Q: What does PBE0-D4//rev-vdW-DF2 give for the sublimation 2 CdI2(s) → Cd2I4(g) (layered structure, space group P3m1, 10 formula units per primitive cell) (remark: the same calculation in rev-vdW-DF2 missed its lab check on differences between like compounds)?
A: The vibrationless sublimation energy Δ_subE at 0 K is 236.8 kJ/mol and the heat of sublimation at 298 K (approximated as static energy − 2RT) is 231.9 kJ/mol.

Q: What does rev-vdW-DF2 give for the sublimation Al2(C8H18As)2(Et)4(s) → Al2(C8H18As)2(Et)4(g) (C8H18As has SMILES CC(C)(C)[As-]C(C)(C)C) (molecular crystal, space group P2/c, 2 formula units per primitive cell, hypothetical packing copied from the In analogue) (remark: this method missed its lab check on differences between like compounds; this functional's sublimation energies depend on the pseudopotentials)?
A: The vibrationless sublimation energy Δ_subE at 0 K is 156.0 kJ/mol, the heat of sublimation at 298 K (approximated as static energy − 2RT) is 151.0 kJ/mol, the E_coh (relative to isolated molecules at the in-crystal geometry) is 165.6 kJ/mol and the single-molecule energy change on optimisation in vacuo from the solid-state geometry is -9.6 kJ/mol.

Task: estimate the PBE0-D4//rev-vdW-DF2 result for solid Er(C11H20N2)(C11H19N2)3 (C11H20N2 has SMILES CC(C)(C)c1cc(C(C)(C)C)[nH]n1, C11H19N2 has SMILES CC(C)(C)c1cc(C(C)(C)C)[n-]n1) (molecular crystal, space group P21/c, 4 formula units per primitive cell) (remark: the same calculation in rev-vdW-DF2 missed its lab check on differences between like compounds).
Answer: vibrationless sublimation energy Δ_subE at 0 K 154.6 kJ/mol, heat of sublimation at 298 K (approximated as static energy − 2RT) 149.7 kJ/mol and D4 dispersion contribution to the static sublimation energy 196.2 kJ/mol

Task: estimate the rev-vdW-DF2 result for solid Bi(C9H18NSe2)3 (C9H18NSe2 has SMILES CCCCN(CCCC)C(=[Se])[Se-]) (molecular crystal, space group P-1, 4 formula units per primitive cell, an ordered model of a disordered crystal) (remark: this method missed its lab check on differences between like compounds; this functional's sublimation energies depend on the pseudopotentials).
Answer: vibrationless sublimation energy Δ_subE at 0 K 278.7 kJ/mol, heat of sublimation at 298 K (approximated as static energy − 2RT) 273.8 kJ/mol, E_coh (relative to isolated molecules at the in-crystal geometry) 318.0 kJ/mol and single-molecule energy change on optimisation in vacuo from the solid-state geometry -39.3 kJ/mol

Task: estimate the r2SCAN-D4//rev-vdW-DF2 result for the sublimation 1/2 Os2(C5H4Me)2(CO)4(s) → OsC8H7O2(g) (molecular crystal, space group P21/c, 2 formula units per primitive cell, hypothetical packing copied from the Ru analogue) (remark: the same calculation in rev-vdW-DF2 missed its lab check on differences between like compounds).
Answer: vibrationless sublimation energy Δ_subE at 0 K 195.6 kJ/mol and sublimation enthalpy ΔH_sub at 298 K 190.3 kJ/mol

Task: estimate the rev-vdW-DF2 result for solid C4H14B2Cl6N2Si2 (SMILES C[Si](C)(Cl)[NH+]1[B-](Cl)(Cl)[NH+]([Si](C)(C)Cl)[B-]1(Cl)Cl) (molecular crystal, space group Pbca, 4 formula units per primitive cell) (remark: this method missed its lab check on differences between like compounds; this functional's sublimation energies depend on the pseudopotentials).
Answer: vibrationless sublimation energy Δ_subE at 0 K 122.7 kJ/mol, sublimation enthalpy ΔH_sub at 298 K 119.1 kJ/mol, E_coh (relative to isolated molecules at the in-crystal geometry) 130.4 kJ/mol and single-molecule energy change on optimisation in vacuo from the solid-state geometry -7.7 kJ/mol

Task: estimate the rev-vdW-DF2 result for solid C6H18Cl2NSbSi2 (SMILES C[Si](C)(C)[N]([Sb]([Cl])[Cl])[Si](C)(C)C) (molecular crystal, space group P-1, 4 formula units per primitive cell) (remark: this method missed its lab check on differences between like compounds; this functional's sublimation energies depend on the pseudopotentials).
Answer: vibrationless sublimation energy Δ_subE at 0 K 105.7 kJ/mol, heat of sublimation at 298 K (approximated as static energy − 2RT) 100.7 kJ/mol, E_coh (relative to isolated molecules at the in-crystal geometry) 120.3 kJ/mol and single-molecule energy change on optimisation in vacuo from the solid-state geometry -14.6 kJ/mol

Task: estimate the r2SCAN+rVV10//rev-vdW-DF2 result for the sublimation 1/2 Ga2(tBu)4(CH5N2)2(s) → GaC9H23N2(g) (CH5N2 has SMILES C[N-]N) (molecular crystal, space group P21/c, 2 formula units per primitive cell, hypothetical packing copied from the Al analogue, an ordered model of a disordered crystal) (remark: the same calculation in rev-vdW-DF2 missed its lab check on differences between like compounds).
Answer: vibrationless sublimation energy Δ_subE at 0 K 158.8 kJ/mol and sublimation enthalpy ΔH_sub at 298 K 154.9 kJ/mol

Q: What does rev-vdW-DF2 give for the sublimation Ga2(C7H16NO)2(tBu)4(s) → Ga2(C7H16NO)2(tBu)4(g) (C7H16NO has SMILES CC(C)(C)NCCC[O-]) (molecular crystal, space group C2/c, 4 formula units per primitive cell, an ordered model of a disordered crystal) (remark: this method missed its lab check on differences between like compounds; this functional's sublimation energies depend on the pseudopotentials)?
A: The vibrationless sublimation energy Δ_subE at 0 K is 182.3 kJ/mol, the heat of sublimation at 298 K (approximated as static energy − 2RT) is 177.3 kJ/mol, the E_coh (relative to isolated molecules at the in-crystal geometry) is 201.1 kJ/mol and the single-molecule energy change on optimisation in vacuo from the solid-state geometry is -18.8 kJ/mol.

Task: estimate the r2SCAN+rVV10//rev-vdW-DF2 result for solid Sn(C8H16NS2)2(C6H5)2 (C8H16NS2 has SMILES CCCCCCN(C)C(=S)[S-], C6H5 has SMILES [c-]1ccccc1) (molecular crystal, space group C2/c, 6 formula units per primitive cell) (remark: the same calculation in rev-vdW-DF2 missed its lab check on differences between like compounds).
Answer: vibrationless sublimation energy Δ_subE at 0 K 234.0 kJ/mol and heat of sublimation at 298 K (approximated as static energy − 2RT) 229.0 kJ/mol

Task: estimate the r2SCAN+rVV10//rev-vdW-DF2 result for solid Li(hmds)(C5H13NO) (C5H13NO has SMILES COCCN(C)C) (molecular crystal, space group P21/c, 4 formula units per primitive cell, an ordered model of a disordered crystal) (remark: the same calculation in rev-vdW-DF2 missed its lab check on differences between like compounds).
Answer: vibrationless sublimation energy Δ_subE at 0 K 115.8 kJ/mol and heat of sublimation at 298 K (approximated as static energy − 2RT) 110.8 kJ/mol

Q: What does r2SCAN-D4//rev-vdW-DF2 give for solid Cr(C8H11N)(CO)3 (C8H11N has SMILES CN(C)c1ccccc1) (molecular crystal, space group P-1, 4 formula units per primitive cell) (remark: the same calculation in rev-vdW-DF2 missed its lab check on differences between like compounds)?
A: The vibrationless sublimation energy Δ_subE at 0 K is 118.5 kJ/mol, the sublimation enthalpy ΔH_sub at 298 K is 112.3 kJ/mol and the D4 dispersion contribution to the static sublimation energy is 57.1 kJ/mol.

Q: What does r2SCAN-D4//rev-vdW-DF2 give for the sublimation 1/2 Mg2(C9H20NSi)4(s) → MgC18H40N2Si2(g) (C9H20NSi has SMILES C[Si](C)(C)[N-]C1CCCCC1) (molecular crystal, space group P-1, 1 formula unit per primitive cell) (remark: the same calculation in rev-vdW-DF2 missed its lab check on differences between like compounds)?
A: The vibrationless sublimation energy Δ_subE at 0 K is 195.2 kJ/mol and the sublimation enthalpy ΔH_sub at 298 K is 189.0 kJ/mol.

Task: estimate the rev-vdW-DF2 result for solid Co(C17H23)2 (C17H23 has SMILES CC(C)(C)c1c[c-](C(C)(C)C)c2ccccc12) (molecular crystal, space group P21/c, 4 formula units per primitive cell) (remark: this method missed its lab check on differences between like compounds; this functional's sublimation energies depend on the pseudopotentials).
Answer: vibrationless sublimation energy Δ_subE at 0 K 155.5 kJ/mol, heat of sublimation at 298 K (approximated as static energy − 2RT) 150.6 kJ/mol, E_coh (relative to isolated molecules at the in-crystal geometry) 161.3 kJ/mol and single-molecule energy change on optimisation in vacuo from the solid-state geometry -5.8 kJ/mol

Q: What does PBE0-D4//rev-vdW-DF2 give for solid Gd(thd)3(C7H10N2) (C7H10N2 has SMILES CN(C)c1ccncc1) (molecular crystal, space group P21, 2 formula units per primitive cell, hypothetical packing copied from the Tb analogue) (remark: the same calculation in rev-vdW-DF2 missed its lab check on differences between like compounds)?
A: The vibrationless sublimation energy Δ_subE at 0 K is 175.5 kJ/mol, the heat of sublimation at 298 K (approximated as static energy − 2RT) is 170.5 kJ/mol and the D4 dispersion contribution to the static sublimation energy is 225.5 kJ/mol.

Task: estimate the PBE0-D4//rev-vdW-DF2 result for the sublimation Ti2(C5Me5)2F6(s) → Ti2(C5Me5)2F6(g) (molecular crystal, space group P21/c, 6 formula units per primitive cell) (remark: the same calculation in rev-vdW-DF2 missed its lab check on differences between like compounds).
Answer: vibrationless sublimation energy Δ_subE at 0 K 123.7 kJ/mol, heat of sublimation at 298 K (approximated as static energy − 2RT) 118.7 kJ/mol and D4 dispersion contribution to the static sublimation energy 121.8 kJ/mol

Q: What does r2SCAN-D4//rev-vdW-DF2 give for the sublimation 1/2 Zr2(C6H15NSi)2(NMe2)4(s) → ZrC10H27N3Si(g) (C6H15NSi has SMILES CC[Si]([N-2])(CC)CC) (molecular crystal, space group P21/c, 2 formula units per primitive cell, hypothetical packing copied from the Ti analogue) (remark: the same calculation in rev-vdW-DF2 missed its lab check on differences between like compounds)?
A: The vibrationless sublimation energy Δ_subE at 0 K is 308.1 kJ/mol and the sublimation enthalpy ΔH_sub at 298 K is 305.7 kJ/mol.

Task: estimate the PBE0-D4//rev-vdW-DF2 result for solid Ca(C11H21N2)2 (C11H21N2 has SMILES CC(=CC(C)=NC(C)C)[N-]C(C)C) (molecular crystal, space group C2/c, 6 formula units per primitive cell) (remark: the same calculation in rev-vdW-DF2 missed its lab check on differences between like compounds).
Answer: vibrationless sublimation energy Δ_subE at 0 K 123.9 kJ/mol, heat of sublimation at 298 K (approximated as static energy − 2RT) 119.0 kJ/mol and D4 dispersion contribution to the static sublimation energy 148.1 kJ/mol

Q: What does r2SCAN+rVV10//rev-vdW-DF2 give for the sublimation Cu4(O2CCF3)4(s) → Cu4(O2CCF3)4(g) (molecular crystal, space group P21/c, 4 formula units per primitive cell, an ordered model of a disordered crystal) (remark: the same calculation in rev-vdW-DF2 missed its lab check on differences between like compounds)?
A: The vibrationless sublimation energy Δ_subE at 0 K is 190.3 kJ/mol and the heat of sublimation at 298 K (approximated as static energy − 2RT) is 185.4 kJ/mol.